Calculated properties

r2SCAN meta-GGA gives Ba2Pt6SnSb (space group C2/m) a width of hyperbolic range of 0.00 eV and a mean interband ε2 from 800 to 2500 nm of 29.

r2SCAN meta-GGA gives EuAuCd (space group Pnma) a mean Bader charge (Eu) of 1.32 e, a mean Bader charge (Au) of -1.27 e and a mean Bader charge (Cd) of -0.06 e.

r2SCAN meta-GGA gives Zr3Ti2TaN6 (space group C2/m) a volume of 10.9 Å³/atom.

r²SCAN+rVV10 gives Ni3IrTe8 (space group C2/m) a plasma frequency of 3.25 eV, a rms Fermi velocity of 4.72 ×10⁵ m/s, a resistivity times mean free path of 24.8 ×10⁻¹⁶ Ω m², a lowest plasma frequency of 2.88 eV, a highest plasma frequency of 3.56 eV and a resistivity times mean free path along best axis of 22.3 ×10⁻¹⁶ Ω m².

r²SCAN + spin-orbit coupling predicts that MnAu3Te4 (space group P-43m) has an orbital moments (spins along a, Mn) of 0.007 μB and an orbital moments (spins along a, Te) of 0.005 μB.

r²SCAN+rVV10 gives TlUCl6 (space group C2/m) an electrons per atom (filled shells, Tl 6s) of 2.0, a band centre from the valence band top (filled shells, Tl 6s) of -3.64 eV, an electrons per atom (filled shells, Tl 6p) of 0.6, an electrons per atom (filled shells, U 6d) of 2.5, an electrons per atom (filled shells, U 5f) of 2.7 and a band centre from the valence band top (filled shells, U 5f) of -1.26 eV.

r2SCAN meta-GGA predicts that Ce3ThO8 (space group Pm-3m) has a formation energy of -3.83 eV/atom.

HSE06 hybrid DFT gives ZnMnIn4S8 (space group Cm) a theoretical least direct gap of 1.75 eV.

r2SCAN meta-GGA predicts that ordered Ba0.5Ca0.5Ga2 (space group Imm2) has an interband ε2 (0.5 eV) of 26, an interband ε2 (0.75 eV) of 21, an interband ε2 (1 eV) of 19, an interband ε2 (1.25 eV) of 20, an interband ε2 (1.5 eV) of 29 and an interband ε2 (2 eV) of 32.

r2SCAN meta-GGA predicts that Na3AgZr2Se6 (space group C2/m) has a volume of 23.6 Å³/atom.

r²SCAN shifted to the HSE06 gap predicts that TiTaSbO6 (space group P-31c) has a theoretical onset above band gap of 0.39 eV, an onset of direct absorption at 10 per μm of 3.18 eV, a direct absorption at 589 nm of 0.00 per μm and an efficiency of an ideal solar cell 0.5 μm thick by direct absorption of 12.8 %.

r²SCAN+rVV10 gives La3NTeSe (space group P2_1/m) a nearest neighbours (La–N) of 2.25 Å, a nearest neighbours (La–Se) of 2.98 Å and a nearest neighbours (La–Te) of 3.25 Å.